First-principles data

- Pd6Cu [R-3]: DFT-HSE06 computed band gap Eg 0.00 eV
- MgPb3Se2Te2 [R3m], -2% biaxial strain in the (10-10) plane: DFT-HSE06 computed band gap Eg 0.88 eV
- hexagonal MoCu5 [P-62m, no. 189]: HISS computed band gap Eg 0.00 eV
- RbKSc2S4 [P-6m2]: DD-RSH-CAM computed band gap Eg 3.45 eV